Computed values

GaN with an a-Sc$_{0.6}$Y$_{0.4}$O$_{1.5}$ overlayer | dielectric-dependent PBE0 (remark: a learned potential made the glass) | calculated gate dielectric bandgap 5.809 eV
Si with an a-Hf$_{0.8}$Mg$_{0.2}$O$_{1.1}$N$_{0.47}$ overlayer | r2SCAN (remark: a learned potential made the glass; this method failed its lab check) | mass density of the insulator 8.526 g/cm^3 | optical dielectric constant of the insulator 4.753
Hf3Si2 on Si(111), with segregated Ca | r2SCAN with HSE06 band edges (remark: this method failed its lab check) | electron barrier height 0.48 eV | hole barrier height 0.64 eV
P2$_1$/c La$_2$Si$_2$O$_7$ (001) grown on Fm$\bar{3}$m Al (100) | r2SCAN+rVV10 (remark: an idealized interface; this method failed its lab check) | inverse interface capacitance with both electronic and lattice screening 2.0 m²/F | extra SiO₂-equivalent thickness with electronic and lattice screening 0.7 Å
F-43m CuBr(110) on P-4m2 InGaP2(100) [zincblende (110)] | r2SCAN+rVV10 (remark: not checked against measurements) | valence band step from the substrate to the film 0.49 eV | conduction band step from the substrate to the film -0.02 eV
Ca0.5Sr0.5SnO3/SrTi0.5Sn0.5O3 heterostructure grown on SrTi0.5Sn0.5O3(001) | a dielectric-dependent hybrid + SOC | valence band step from the second layer to the first layer -0.415 eV | calculated energy gap of the first layer 4.731 eV | calculated energy gap of the second layer 5.251 eV
Al0.5In0.5Sb/Al0.3125In0.6875Sb heterostructure grown on Al0.3125In0.6875Sb(001) | HSE06 + SOC | conduction band step from the first layer to the second layer -0.196 eV | valence band step from the second layer to the first layer -0.055 eV | calculated energy gap of the first layer 0.884 eV | calculated energy gap of the second layer 0.634 eV
F-43m GaN(100) on Cmce Ba2PdF6(100) | r2SCAN+rVV10 | ideal work of separation (W$_{sep}$) 2.65 J m⁻² | minimum distance across the interface d$_{min}$ 1.99 Å | interface dipole 1.00 eV
Pmmn Ag$_3$Sn (001) grown on R$\bar{3}$m RbHoSe$_2$ (10$\bar{1}$4) | r2SCAN+rVV10 | minimum distance across the interface d$_{min}$ 2.72 Å | interface dipole 1.20 eV
selenium impurity on the Si site at the C49 TiSi$_2$(131)/Si(111) interface, incorporated dose: 1.3x10^14 at/cm2 | r2SCAN (remark: a nearly equal site gives another shift; an idealized interface; this method failed its lab check) | ΔΦ$_{Bn}$ (doped − undoped) -0.37 eV
P$\bar{3}$m1 SiTe$_2$ (0001) grown on C2/m TaAs$_2$ (20$\bar{1}$) | r2SCAN+rVV10 | ideal work of separation (W$_{sep}$) 0.74 J m⁻² | minimum distance across the interface d$_{min}$ 2.70 Å | interfacial contact potential -0.08 eV
Zn_Ga at the Pt(001)/GaN(0001) interface, incorporated dose: 1.42x10^14 at/cm2 | r2SCAN (remark: the cell has a built-in field; a lone dopant may differ; an idealized interface; this method failed its lab check on Si and Ge) | n-type SBH 1.74 eV | p-type Schottky barrier height 0.61 eV